First-principles data

formula & space group & system & method & remark & result \\
\hline
27H-SiC & P3m1 & -0.5% uniaxial strain along [11-20] & DFT (PBEsol) & - & energy relative to the unstrained cell 0.378 meV/atom; uniaxial stress, positive in tension -2.351 GPa \\
TiCr2AlC2 & P63/mmc, no. 194 & +2% [0001] uniaxial strain & MACE-MPA-0 (machine-learned potential) & - & energy relative to the unstrained cell 3.150 meV/atom; uniaxial stress, positive in tension 4.786 GPa \\
Ba3SrMg2Si4O14 & Cm, no. 8 & +2% [010] uniaxial strain & rigid-ion Morse (force field) & - & energy relative to the unstrained cell 1.900 meV/atom; uniaxial stress, positive in tension 1.981 GPa \\
TiPdGe & Pnma, no. 62 & +1% axial strain along [001] at fixed cross-section & MACE-MPA-0 (machine-learned potential) & - & energy relative to the unstrained cell 1.219 meV/atom; uniaxial stress, positive in tension 2.431 GPa \\
Sr3Ru2O7 & I4/mmm & -1.6% biaxial strain in the (001) plane & DFT (PBEsol) & doubtful & energy relative to the unstrained cell -0.591 meV/atom; mean in-plane stress, positive in tension -1.283 GPa \\
layered perovskite Sr2Nb2O7 & Cmc21, no. 36 & -3% [100] uniaxial strain & r2SCAN meta-GGA & doubtful & energy relative to the unstrained cell 8.396 meV/atom \\
Sr4Ca2SnGeSe8 & C2/m, no. 12 & +3.6% [001]/[010] shear strain & DFT (PBEsol) & - & energy relative to the unstrained cell 5.765 meV/atom; shear stress 1.874 GPa \\
tetrataenite (NiFe) & - & +1.12% [001]/[100] shear strain & PET-OMat-S (machine-learned potential) & - & energy relative to the unstrained cell 0.540 meV/atom; shear stress 1.371 GPa \\
Sb4S3Se2Te & P3m1, no. 156 & -0.75% [1-100] uniaxial strain & MACE-MPA-0+D3(BJ) (machine-learned potential) & - & energy relative to the unstrained cell 0.174 meV/atom; uniaxial stress, positive in tension -0.282 GPa \\
Ga5P2AsSb2 & I-4m2 & -1% biaxial strain in the (001) plane & DFT (PBEsol) & - & energy relative to the unstrained cell 1.794 meV/atom; mean in-plane stress, positive in tension -1.121 GPa \\
Ag2CdGeSe3Te & Cm & -0.5% uniaxial strain along [100] & MACE-MPA-0+D3(BJ) (machine-learned potential) & - & energy relative to the unstrained cell 0.069 meV/atom; uniaxial stress, positive in tension -0.161 GPa \\
orthorhombic Cu3Ge & - & +0.8% [010] uniaxial strain & MACE-MPA-0 (machine-learned potential) & - & energy relative to the unstrained cell 0.265 meV/atom; uniaxial stress, positive in tension 0.812 GPa \\
CoGaGe & P4/nmm, no. 129 & (001)-plane biaxial strain: -1.2% & MACE-MPA-0 (machine-learned potential) & - & energy relative to the unstrained cell 2.734 meV/atom; mean in-plane stress, positive in tension -2.607 GPa \\
RbUO3Cl & P21/m, no. 11 & +1% [100] uniaxial strain & r2SCAN+SOC & - & energy relative to the unstrained cell 0.291 meV/atom; uniaxial stress, positive in tension 0.432 GPa \\
Np & P4/nmm, no. 129 & (001)-plane biaxial strain: +3.6% & SevenNet-l3i5 (machine-learned potential) & - & energy relative to the unstrained cell 34.30 meV/atom; mean in-plane stress, positive in tension 8.419 GPa \\
AgAuGa2Se4 & I-4 & +0.75% uniaxial strain along [100] & r2SCAN meta-GGA & - & energy relative to the unstrained cell 0.161 meV/atom; uniaxial stress, positive in tension 0.284 GPa \\